Simulation summary

According to r2SCAN, a substitutional Sn dopant next to a substitutional N dopant in Ge (at the measured lattice, charge +1, atom: Sn with 1 N at 2.29 Å and 3 Ge at 2.63 to 2.64 Å, part of the defect) has a ground-state Bader charge of Sn of 0.64 e.
At the CCSD(T)//ωB97X-D3(BJ) level, the gas-phase dissociative ionization e⁻ + BF3(NHMe2) → BF2(NHMe2) + F⁺ + 2 e⁻ (remark: not checked against measurements) shows a thermochemical onset at 0 K of 24.74 eV.